[vdW-DF3-opt2] SnPbS2 in Pmc21: formation energy = -0.56 eV atom⁻¹
[r2SCAN] SnAuTi6 in Pm-3, (210) facet: work function Φ = 3.90 eV
[r2SCAN+rVV10] K2Ca2C3O9 in R3: formation energy = -2.29 eV atom⁻¹
[r2SCAN] Ti8BiO7 in Cmmm, (010) facet (remark: on the BiTi2O side of (010), next to Ti): dissociation barrier of adsorbed H2 (r2SCAN) = 0.23 eV, H2 dissociation barrier starting from the gas-phase molecule at the r2SCAN level = 0.041 eV, final-state energy for H2 dissociation onto adjacent sites (r2SCAN) = -0.43 eV, E_TS for H2 dissociation in r2SCAN = 0.04 eV